Calculated properties

Calculations on CoCdLiF6 (space group C2/c) with DFT (r2SCAN) yield a magnetic moment per atom of 0.44 Bohr magnetons per atom.

Calculations on PtRuMn6C2 (space group P4/mmm) with DFT-PBEsol (remark: doubtful) yield a magnetic moment per atom of 0.77 Bohr magnetons per atom.

With PBE+U, we obtain for TiGdSb3 (space group Pbcm) a magnetic moment per atom of 0.00 Bohr magnetons per atom.

Calculations on HfTiCrN3 (space group P3m1) with DFT-PBEsol yield a magnetic moment per atom of 0.33 Bohr magnetons per atom.